Relaxed structures from a DFT study of these cases:
- C on O's site with added H near the interface of amorphous HfO2 on amorphous InGaZnO4
- C on O's site near the interface of amorphous HfO2 on amorphous InGaZnO4

They can include metastable forms and reference structures, such as a clean host or a free molecule. Learned potentials proposed many of the starting structures, and made any amorphous part.

A periodic cell (CGa20HHf40In20O159Zn20, charge +1), relaxed in r2SCAN:
261
Lattice="11 0 0 0 11 0 0 0 26.3517" pbc="T T T"
O 7.85 1.023 0.03
O 6.05 8.402 0.056
In 1.725 9.333 0.175
O 4.38 5.717 0.428
O 5.154 0.09 0.467
Ga 0.913 4.342 0.714
O 3.423 8.276 0.671
In 9.491 2.186 0.818
O 10.441 5.65 0.894
Zn 5.25 2.024 0.964
O 0.207 8.013 1.08
O 7.623 9.753 1.504
O 7.184 5.457 1.645
Zn 7.002 7.543 1.552
In 4.815 9.57 1.813
In 9.703 9.598 1.799
O 0.763 10.308 1.821
In 1.921 1.034 1.907
Zn 7.273 0.589 2.035
O 0.863 2.874 2.02
O 1.864 5.378 1.988
O 3.697 2.149 2.204
Ga 8.997 5.53 2.194
In 3.629 6.615 2.188
O 6.638 2.437 2.345
O 8.811 7.472 2.286
Ga 0.632 6.771 2.4
O 9.259 3.684 2.512
O 9.265 0.829 2.553
O 5.371 7.745 2.743
Zn 6.155 4.238 2.794
Zn 2.939 3.764 2.903
O 3.204 10.415 2.922
O 1.945 7.818 3.137
O 5.878 10.847 3.365
O 4.51 4.896 3.468
O 10.473 5.949 3.631
Ga 1.537 9.587 3.555
Zn 4.301 0.948 3.679
Zn 8.15 2.541 3.781
In 0.11 3.886 3.761
O 10.357 9.322 3.927
O 1.212 0.585 4.073
In 10.168 0.411 4.49
O 7.734 5.938 4.474
In 9.154 7.595 4.48
O 1.996 4.009 4.61
In 5.831 7.136 4.68
Ga 6.858 10.331 4.805
O 9.928 2.647 4.939
O 3.69 6.876 4.929
O 7.307 8.603 4.957
O 6.793 3.234 5.055
O 8.204 0.555 5.247
O 3.755 1.728 5.364
In 3.662 4.865 5.548
O 1.843 9.368 5.536
Ga 7.329 4.782 5.853
In 2.139 0.539 5.986
Zn 5.435 2.18 6.062
Ga 3.045 8.052 6.132
O 5.962 0.06 6.277
O 5.726 5.647 6.26
O 9.834 7.551 6.507
O 0.097 0.654 6.607
Ga 10.466 2.56 6.695
O 4.788 8.476 6.727
Zn 0.442 8.507 6.891
Ga 7.65 0.863 7.089
H 1.718 3.487 7.128
O 8.396 4.886 7.383
O 1.984 7.481 7.513
Ga 4.901 10.142 7.48
O 3.46 4.757 7.597
O 6.393 2.198 7.725
C 0.819 3.376 7.747
Zn 5.537 6.914 7.715
O 3.146 10.702 7.678
O 9.023 2.048 7.756
Ga 9.009 6.598 7.833
O 8.525 10.459 7.971
Zn 1.844 5.75 8.294
O 0.4 4.555 8.354
O 7.376 7.288 8.511
In 10.312 0.386 8.616
O 0.529 9.531 8.723
In 7.798 3.426 8.908
O 5.805 10.459 9.004
Zn 1.671 2.282 9.22
Ga 2.338 10.014 9.226
Ga 4.23 4.545 9.318
O 4.641 6.543 9.335
O 10.16 6.779 9.322
In 7.54 9.232 9.287
Zn 5.415 1.448 9.439
O 3.826 2.707 9.57
O 6.114 4.489 9.992
O 3.608 8.972 10.047
Ga 10.864 8.384 10.093
O 1.982 0.481 10.222
O 2.568 5.437 10.244
O 7.118 1.961 10.29
O 10.016 0.995 10.54
O 8.955 3.964 10.626
Ga 3.221 7.196 10.619
O 9.257 9.139 10.605
Ga 9.685 5.651 10.738
In 6.346 6.568 10.661
O 6.448 8.729 11.01
O 1.298 2.753 11.103
O 1.376 7.947 11.051
Ga 4.908 9.826 11.17
O 4.969 0.65 11.261
In 8.199 0.652 11.428
In 3.322 1.851 11.546
O 8.245 6.478 11.554
Zn 0.619 0.583 11.666
Zn 6.799 3.368 11.71
Ga 1.748 4.431 11.703
O 0.035 5.217 11.887
O 4.569 6.769 11.946
O 3.499 3.882 12.255
In 9.911 3.193 12.416
In 8.634 8.45 12.565
O 0.179 9.887 12.57
O 7.894 2.159 12.921
Ga 4.464 5.236 12.921
O 4.312 9.417 12.871
Ga 1.049 8.291 12.968
O 7.874 10.447 13.025
O 6.206 4.557 13.131
O 2.541 0.949 13.271
O 10.72 1.516 13.267
O 2.035 6.665 13.413
O 10.393 7.453 13.382
O 1.144 3.887 13.636
Zn 7.8 5.759 13.734
Zn 5.599 8.33 13.692
O 7.272 7.585 13.814
O 9.408 4.567 13.964
Zn 10.265 10.673 14.013
Hf 0.237 5.701 14.143
Zn 3.266 10.327 14.165
Hf 1.404 2.086 14.486
Hf 7.348 0.94 14.621
O 4.286 5.523 14.749
O 1.863 8.838 14.704
O 5.596 2.229 15.069
Hf 3.035 7.157 15.268
Hf 5.672 4.205 15.405
O 8.892 10.834 15.364
O 0.599 0.27 15.524
O 4.757 8.228 15.461
O 8.378 2.319 15.728
O 7.364 5.135 15.665
O 6.014 10.803 15.727
O 1.661 5.686 15.806
O 2.844 2.584 15.858
O 0.052 2.748 15.949
O 10.202 5.963 15.919
O 3.224 10.753 16.058
Hf 9.195 4.22 16.188
Hf 4.495 1.204 16.536
Hf 9.92 1.121 16.556
Hf 1.301 9.706 16.697
O 7.554 7.793 16.889
Hf 6 9.065 16.949
O 2.425 7.841 17.135
O 10.809 8.22 17.096
O 5.39 4.302 17.338
Hf 0.611 6.383 17.433
Hf 1.743 3.288 17.504
O 10.888 4.3 17.674
O 10.326 10.547 17.79
O 5.872 1.495 18.01
O 8.32 4.559 17.968
O 5.174 7.47 18.027
Hf 6.784 6.07 18.122
Hf 9.012 8.657 18.1
O 9.294 1.905 18.315
O 3.458 2.239 18.271
O 7.542 10.056 18.27
O 2.124 10.227 18.383
O 2.121 5.098 18.543
O 4.905 10.032 18.479
O 0.986 1.91 18.68
Hf 3.54 8.487 19.002
Hf 5.222 3.215 19.145
O 8.145 7.129 19.227
Hf 9.815 3.7 19.298
O 10.6 6.135 19.315
Hf 6.288 0.236 19.661
Hf 9.838 0.364 19.653
Hf 2.586 0.796 19.687
O 5.859 5.261 19.707
O 1.679 7.732 19.676
O 9.998 9.027 19.906
O 6.843 2.489 20.161
O 4.573 1.257 20.366
Hf 1.39 5.73 20.351
O 8.667 4.721 20.558
O 3.007 9.894 20.606
O 8.137 0.034 20.673
O 0.598 0.149 20.66
O 0.416 4.012 20.713
O 4.267 7.588 20.668
O 9.739 2.125 20.772
O 4.161 3.82 20.777
Hf 9.268 6.63 20.923
Hf 0.825 9.079 21.015
O 2.292 1.996 21.357
O 5.993 9.933 21.421
Hf 4.677 5.71 21.561
Hf 7.488 3.551 21.727
O 0.165 7.027 21.736
O 7.919 7.815 21.83
Hf 0.413 2.232 21.873
O 2.547 5.906 21.97
Hf 4.194 9.209 22.244
Hf 4.125 2.32 22.305
O 6.514 5.223 22.282
Hf 7.906 9.768 22.307
O 10.075 9.572 22.516
O 2.097 8.664 22.588
O 4.023 0.208 22.825
O 6.152 2.397 22.868
O 8.962 5.66 22.874
O 5.099 7.399 23.101
O 8.691 2.923 23.23
O 4.163 4.277 23.195
O 0.636 0.812 23.449
Hf 1.539 6.941 23.428
O 0.403 3.395 23.521
Hf 7.248 6.74 23.555
O 8.504 0.152 23.925
O 7.292 8.78 24.064
O 3.261 2.112 24.279
Hf 9.705 4.408 24.325
Hf 10.381 10.432 24.32
Hf 7.309 1.969 24.543
O 3.926 9.258 24.518
O 6.105 0.291 24.557
O 0.092 6.02 24.581
O 2.949 6.317 24.689
Hf 4.112 0.234 24.849
O 0.598 8.639 24.84
O 5.891 5.83 24.87
Hf 1.207 2.063 25.006
Hf 4.02 4.342 25.159
O 8.479 6.347 25.279
Hf 4.567 7.406 25.306
O 8.271 3.564 25.616
O 5.589 3.063 25.71
Hf 10.158 7.288 25.831
Hf 7.259 10.006 25.752
O 10.761 0.825 25.887
O 10.772 3.368 25.934
O 9.295 9.272 25.863
O 2.289 3.675 26.007
O 2.37 0.402 26.11
Zn 6.895 4.834 26.196

A periodic cell (CGa20HHf40In20O159Zn20, charge +5), relaxed in r2SCAN:
261
Lattice="11 0 0 0 11 0 0 0 26.3517" pbc="T T T"
O 7.85 1.146 0.048
O 5.955 8.491 0.12
In 1.655 9.47 0.136
O 5.206 0.13 0.417
O 3.358 8.34 0.545
Ga 0.789 4.436 0.561
O 10.281 5.706 0.74
In 9.6 2.139 0.833
Zn 5.164 2.051 0.958
O 0.097 8.075 1.076
O 4.275 4.993 1.351
O 7.627 9.82 1.518
O 7.199 5.658 1.555
Zn 6.931 7.7 1.655
O 0.703 2.851 1.814
O 1.665 5.5 1.839
In 4.765 9.671 1.8
In 9.694 9.685 1.792
O 0.736 10.387 1.798
Zn 7.206 0.673 2.022
In 1.921 1.107 1.959
In 3.427 6.8 2.014
Ga 8.98 5.602 2.09
O 3.7 2.161 2.287
Zn 5.909 4.405 2.292
O 6.488 2.541 2.382
Ga 0.516 6.862 2.414
O 8.739 7.514 2.406
O 9.222 3.771 2.466
Zn 3.05 3.967 2.497
O 9.182 0.975 2.65
O 5.148 7.8 2.769
O 3.174 10.491 2.877
O 1.906 7.841 3.116
O 5.846 10.902 3.361
Ga 1.55 9.653 3.542
Zn 8.033 2.658 3.556
In 0.089 3.85 3.609
O 10.383 5.962 3.626
Zn 4.296 1.028 3.843
O 10.385 9.392 3.881
O 1.185 0.608 4.099
O 5.644 5.074 4.074
O 2.066 3.917 4.167
In 9.181 7.771 4.451
In 10.157 0.486 4.588
In 5.54 7.096 4.707
O 7.184 8.441 4.741
Ga 6.797 10.22 4.749
O 10.289 2.683 5.113
O 3.497 6.385 5.159
O 8.188 0.362 5.287
O 7.583 3.218 5.366
O 2.045 9.303 5.375
O 3.761 1.518 5.618
Ga 6.218 4.372 5.64
In 2.939 4.463 5.87
In 2.06 0.397 6.045
Ga 2.831 7.809 6.075
O 6.789 6.064 6.308
O 5.97 10.703 6.344
Ga 9.144 3.258 6.373
O 9.6 7.491 6.472
O 0.04 10.755 6.536
O 4.648 8.133 6.697
O 4.77 4.085 6.753
Zn 0.203 8.705 6.856
Ga 7.533 0.655 7.029
Zn 4.616 2.154 7.2
O 1.608 2.412 7.153
Ga 8.397 6.395 7.319
O 1.619 7.428 7.375
Ga 4.8 9.831 7.426
O 8.825 4.61 7.625
O 9.099 1.931 7.681
O 1.6 4.51 7.704
Zn 5.452 6.612 7.69
O 3.103 10.485 7.719
O 6.47 1.947 7.86
C 1.173 3.283 7.931
O 8.393 10.374 8.096
In 10.264 0.218 8.383
O 7.35 7.1 8.705
Zn 1.376 6.226 8.818
O 0.442 9.432 8.863
O 5.656 10.081 9.032
In 7.892 3.171 9.063
O 4.15 2.481 9.228
O 4.741 5.893 9.242
Ga 2.283 9.799 9.24
In 7.506 9.067 9.364
Zn 5.763 1.038 9.529
Zn 0.018 2.848 9.543
O 10.485 6.708 9.541
Ga 4.62 4.164 9.767
O 3.517 8.617 9.953
Ga 10.759 8.4 10.248
O 2.032 0.265 10.283
O 10.287 1.026 10.31
O 6.462 4.197 10.308
O 9.476 3.775 10.427
O 7.376 1.649 10.462
O 2.237 5.935 10.527
In 6.377 6.424 10.626
Ga 9.727 5.617 10.805
O 9.142 9.186 10.774
Ga 4.827 9.632 10.926
O 1.414 2.887 10.983
In 3.33 1.654 11.132
O 6.385 8.557 11.09
O 4.998 0.443 11.235
O 1.24 8.445 11.347
Ga 2.946 7.481 11.425
In 8.632 0.414 11.535
Zn 0.706 0.212 11.604
O 3.808 3.89 11.554
O 8.242 6.277 11.628
Ga 1.838 4.601 11.713
H 0.961 2.458 11.765
Zn 6.754 2.969 11.92
O 4.657 6.612 11.981
O 10.995 5.083 12.064
O 3.918 9.072 12.547
In 9.793 3.262 12.635
In 8.61 8.492 12.822
O 10.751 10.014 12.754
Ga 4.513 5.026 12.865
O 0.155 1.761 13.007
O 8.143 2.054 12.983
O 2.759 0.98 13.077
O 6.172 4.297 13.225
Ga 0.832 8.505 13.184
O 7.916 10.476 13.215
O 2.04 6.838 13.326
Zn 5.437 8.073 13.336
O 1.763 4.067 13.509
O 10.36 7.423 13.467
Zn 7.668 5.701 13.688
O 7.153 7.528 13.82
Zn 3.362 10.29 14.002
O 9.407 4.687 14.051
Zn 10.564 0.141 14.205
Hf 0.272 5.704 14.168
Hf 1.895 2.235 14.406
O 4.201 5.505 14.623
O 1.784 8.944 14.734
Hf 7.647 0.956 14.817
O 5.939 2.257 15.188
Hf 2.996 7.193 15.215
O 4.7 8.255 15.184
O 0.962 0.478 15.533
Hf 5.512 4.194 15.482
O 9.264 0.083 15.574
O 7.202 5.211 15.648
O 8.799 2.515 15.729
O 3.353 2.828 15.714
O 0.578 2.962 15.741
O 1.673 5.7 15.794
O 3.575 10.784 15.841
O 6.304 10.831 15.831
O 10.225 6.094 15.914
Hf 9.042 4.464 16.224
Hf 4.711 1.235 16.522
Hf 10.379 1.486 16.747
Hf 5.813 9.038 16.707
Hf 1.236 9.779 16.729
O 7.484 8.051 16.913
O 2.37 7.905 17.065
O 10.779 8.312 17.131
Hf 1.893 3.486 17.354
O 5.343 4.405 17.413
Hf 0.59 6.47 17.444
O 10.813 4.264 17.581
O 5.013 7.441 17.846
O 10.573 10.699 17.82
O 8.216 4.718 18.008
O 5.941 1.549 18.067
Hf 9.002 8.791 18.12
O 3.485 2.328 18.191
Hf 6.681 6.178 18.188
O 2.36 10.314 18.222
O 1.038 1.948 18.274
O 9.295 2.013 18.343
O 5.108 9.981 18.436
O 2.072 5.217 18.5
O 7.967 10.431 18.571
Hf 3.526 8.545 18.948
Hf 5.21 3.268 19.159
O 8.071 7.268 19.215
Hf 9.788 3.843 19.31
O 10.563 6.144 19.271
Hf 9.625 0.445 19.629
Hf 2.55 0.89 19.571
O 1.637 7.822 19.621
Hf 6.307 0.288 19.713
O 5.835 5.379 19.773
O 9.967 8.938 19.948
O 6.832 2.609 20.179
O 4.543 1.339 20.304
Hf 1.357 5.809 20.36
O 0.52 0.218 20.515
O 2.96 9.999 20.541
O 0.44 4.049 20.636
O 8.637 4.868 20.569
O 4.232 7.668 20.614
O 9.71 2.231 20.73
O 4.092 3.918 20.732
O 8.059 0.241 20.919
Hf 9.243 6.794 20.89
Hf 0.775 9.17 20.992
O 2.248 2.051 21.244
O 5.941 9.974 21.397
Hf 4.63 5.797 21.539
Hf 7.471 3.658 21.734
O 0.156 7.057 21.722
Hf 0.38 2.247 21.818
O 7.878 7.907 21.89
O 2.525 5.987 21.983
Hf 4.077 2.4 22.226
Hf 4.124 9.346 22.168
O 6.423 5.291 22.367
Hf 7.825 9.885 22.393
O 10.013 9.623 22.507
O 2.054 8.725 22.552
O 4.002 0.34 22.761
O 6.098 2.511 22.848
O 8.891 5.734 22.869
O 5.02 7.465 23.061
O 8.688 2.916 23.165
O 4.091 4.351 23.165
O 0.608 0.859 23.405
O 0.402 3.444 23.441
Hf 1.54 7.005 23.448
Hf 7.194 6.837 23.499
O 8.472 0.178 23.988
O 7.064 8.855 24.099
O 3.192 2.214 24.197
Hf 9.706 4.416 24.201
Hf 10.357 10.48 24.298
O 3.884 9.447 24.404
O 6.102 0.364 24.5
Hf 7.25 2.077 24.529
O 0.048 6.082 24.526
Hf 4.121 0.418 24.798
O 2.958 6.447 24.841
O 0.579 8.697 24.823
Hf 1.189 2.114 24.959
Hf 4.017 4.359 25.084
O 5.6 5.889 25.114
Hf 4.552 7.694 25.128
O 8.334 6.594 25.239
O 8.168 3.742 25.448
O 5.461 2.963 25.62
O 10.673 3.386 25.824
Hf 10.103 7.372 25.767
O 9.249 9.339 25.834
Hf 7.218 10.108 25.761
O 10.795 0.823 25.872
O 2.213 3.794 25.908
O 2.405 0.501 26.092
Zn 7.082 5.15 26.074

A periodic cell (CGa20HHf40In20O159Zn20, charge +5), relaxed in r2SCAN:
261
Lattice="11 0 0 0 11 0 0 0 26.3517" pbc="T T T"
O 7.856 1.15 0.059
O 5.944 8.502 0.117
In 1.652 9.474 0.116
O 5.208 0.142 0.429
Ga 0.787 4.449 0.529
O 3.345 8.334 0.554
O 10.278 5.715 0.742
In 9.615 2.122 0.826
Zn 5.14 2.067 0.947
O 0.092 8.076 1.046
O 4.248 5.006 1.39
O 7.182 5.652 1.513
O 7.629 9.828 1.52
Zn 6.905 7.692 1.637
O 0.68 2.832 1.792
In 9.684 9.643 1.752
In 4.748 9.678 1.794
O 0.721 10.38 1.802
In 1.905 1.104 1.948
O 1.615 5.453 1.897
Zn 7.175 0.675 1.994
In 3.418 6.804 2.041
Ga 8.949 5.612 2.064
O 3.684 2.154 2.292
Zn 5.901 4.421 2.284
O 6.461 2.556 2.374
Ga 0.494 6.881 2.39
O 8.71 7.504 2.399
O 9.238 3.805 2.508
Zn 3.059 3.957 2.524
O 9.16 1.031 2.702
O 5.144 7.819 2.772
O 3.156 10.504 2.88
O 1.892 7.84 3.092
O 5.832 10.921 3.362
Zn 8.018 2.632 3.506
In 0.134 3.969 3.507
Ga 1.553 9.646 3.526
O 10.385 6.01 3.636
O 10.37 9.339 3.846
Zn 4.272 1.03 3.857
O 1.138 0.62 4.129
O 5.707 5.125 4.058
O 2.065 3.864 4.199
In 9.157 7.741 4.455
In 10.128 0.345 4.576
In 5.551 7.132 4.717
O 7.191 8.477 4.737
Ga 6.785 10.251 4.753
O 3.495 6.41 5.102
O 8.178 0.413 5.287
O 10.473 2.886 5.267
O 7.7 3.315 5.296
O 2.053 9.29 5.346
O 3.747 1.471 5.649
Ga 6.274 4.408 5.615
H 0.299 2.697 5.769
In 2.97 4.513 5.861
In 2.063 0.33 6.07
Ga 2.832 7.809 6.074
O 6.809 6.092 6.312
O 5.978 10.699 6.36
Ga 9.103 3.313 6.459
O 9.593 7.481 6.472
O 0.021 10.732 6.54
O 4.809 4.067 6.673
O 4.65 8.131 6.686
Zn 0.173 8.65 6.919
O 1.447 2.436 7.02
Ga 7.546 0.641 7.062
Zn 4.639 2.163 7.193
O 1.612 7.358 7.338
Ga 8.395 6.424 7.366
Ga 4.794 9.829 7.444
O 9.123 1.925 7.664
O 1.664 4.481 7.713
O 8.797 4.64 7.694
Zn 5.476 6.637 7.711
O 3.073 10.412 7.736
O 6.503 1.968 7.846
C 1.153 3.295 7.904
O 8.42 10.358 8.091
In 10.29 0.206 8.423
O 7.328 7.144 8.713
O 0.43 9.388 8.845
Zn 1.409 6.229 8.852
O 5.652 10.108 9.035
In 7.912 3.131 9.127
O 4.161 2.493 9.18
O 4.763 5.872 9.234
Ga 2.264 9.763 9.302
In 7.492 9.107 9.4
Zn 5.715 1.065 9.544
O 10.482 6.711 9.514
Zn 0.121 2.841 9.599
Ga 4.632 4.152 9.797
O 3.529 8.593 9.974
O 1.949 0.253 10.257
O 10.251 1.048 10.317
O 6.476 4.187 10.332
Ga 10.747 8.396 10.267
O 9.503 3.768 10.418
O 7.347 1.601 10.476
O 2.265 5.891 10.532
In 6.379 6.43 10.64
Ga 9.73 5.613 10.781
O 9.137 9.187 10.781
O 1.441 2.854 10.957
Ga 4.798 9.645 10.963
In 3.226 1.681 11.098
O 6.367 8.577 11.105
O 4.899 0.465 11.218
O 1.253 8.411 11.316
Ga 2.944 7.432 11.445
In 8.652 0.419 11.568
O 3.848 3.865 11.569
O 8.253 6.287 11.605
Zn 0.72 0.462 11.702
Ga 1.811 4.493 11.658
Zn 6.771 2.97 11.951
O 0.003 5.112 12.036
O 4.671 6.603 11.986
In 9.902 3.237 12.582
O 3.925 9.068 12.579
O 10.787 10.029 12.716
In 8.626 8.493 12.831
Ga 4.515 5.016 12.868
O 8.175 2.073 12.974
O 2.696 0.937 13.083
O 0.055 1.685 13.197
O 6.191 4.315 13.239
Ga 0.857 8.534 13.155
O 7.928 10.472 13.235
O 2.067 6.857 13.311
Zn 5.455 8.069 13.339
O 10.382 7.443 13.45
O 1.723 4.076 13.508
Zn 7.713 5.684 13.664
O 7.173 7.505 13.806
O 9.438 4.653 14.025
Zn 3.343 10.298 14.017
Hf 0.282 5.715 14.13
Zn 10.534 0.028 14.254
Hf 1.826 2.239 14.359
O 4.195 5.476 14.627
O 1.785 8.932 14.742
Hf 7.655 0.964 14.813
O 5.929 2.256 15.169
Hf 3.004 7.184 15.205
O 4.728 8.208 15.19
Hf 5.55 4.2 15.462
O 9.229 0.037 15.619
O 0.949 0.426 15.579
O 7.234 5.215 15.648
O 8.794 2.49 15.741
O 3.306 2.77 15.71
O 0.561 2.922 15.773
O 1.675 5.698 15.772
O 6.311 10.841 15.831
O 10.23 6.088 15.886
O 3.623 10.711 15.876
Hf 9.072 4.445 16.201
Hf 4.695 1.234 16.503
Hf 10.37 1.44 16.742
Hf 5.801 9.055 16.696
Hf 1.243 9.746 16.741
O 7.483 8.077 16.909
O 2.383 7.887 17.068
O 10.778 8.292 17.131
Hf 1.894 3.454 17.341
O 5.357 4.402 17.397
Hf 0.59 6.444 17.418
O 10.831 4.284 17.575
O 5.025 7.442 17.854
O 10.558 10.668 17.857
O 8.242 4.718 17.994
O 5.929 1.545 18.054
Hf 9.009 8.807 18.108
O 3.488 2.321 18.194
Hf 6.697 6.18 18.162
O 2.36 10.3 18.237
O 1.041 1.933 18.296
O 9.312 2.019 18.344
O 2.083 5.204 18.488
O 5.113 9.974 18.455
O 7.969 10.441 18.59
Hf 3.54 8.537 18.94
Hf 5.213 3.269 19.136
O 8.083 7.266 19.195
Hf 9.795 3.857 19.295
O 10.578 6.136 19.274
Hf 9.617 0.46 19.635
Hf 2.549 0.888 19.562
O 1.653 7.817 19.628
Hf 6.303 0.287 19.703
O 5.849 5.378 19.757
O 9.969 8.898 19.96
O 6.832 2.607 20.163
O 4.544 1.338 20.306
Hf 1.37 5.796 20.337
O 0.506 0.219 20.532
O 0.451 4.04 20.634
O 8.645 4.878 20.568
O 4.244 7.67 20.618
O 2.954 9.996 20.551
O 9.697 2.25 20.734
O 4.098 3.918 20.716
O 8.054 0.253 20.932
Hf 9.255 6.814 20.867
Hf 0.79 9.162 20.976
O 2.252 2.043 21.246
O 5.939 9.974 21.399
Hf 4.643 5.793 21.514
Hf 7.479 3.653 21.708
O 0.166 7.053 21.723
Hf 0.38 2.245 21.801
O 7.868 7.908 21.877
O 2.537 5.983 21.968
Hf 4.081 2.394 22.206
Hf 4.125 9.343 22.16
O 6.429 5.286 22.36
Hf 7.82 9.887 22.387
O 9.992 9.617 22.515
O 2.054 8.722 22.556
O 4.004 0.339 22.763
O 6.105 2.51 22.844
O 8.9 5.746 22.872
O 4.094 4.344 23.145
O 5.022 7.465 23.065
O 8.689 2.914 23.153
O 0.605 0.856 23.406
O 0.406 3.437 23.435
Hf 1.541 6.994 23.417
Hf 7.196 6.841 23.48
O 8.463 0.187 23.996
O 7.067 8.858 24.099
O 3.191 2.216 24.198
Hf 9.707 4.41 24.177
Hf 10.353 10.48 24.285
O 3.872 9.448 24.414
O 6.097 0.37 24.51
Hf 7.256 2.077 24.513
O 0.059 6.069 24.528
Hf 4.117 0.418 24.791
O 2.955 6.439 24.835
O 0.569 8.701 24.812
Hf 1.188 2.115 24.947
Hf 4.011 4.364 25.056
O 5.582 5.884 25.118
Hf 4.543 7.689 25.121
O 8.323 6.595 25.235
O 8.179 3.732 25.439
O 5.463 2.985 25.623
Hf 10.096 7.365 25.736
O 10.67 3.386 25.816
O 9.243 9.338 25.832
Hf 7.214 10.108 25.753
O 10.803 0.817 25.876
O 2.214 3.802 25.904
Zn 7.069 5.124 26.037
O 2.407 0.501 26.101
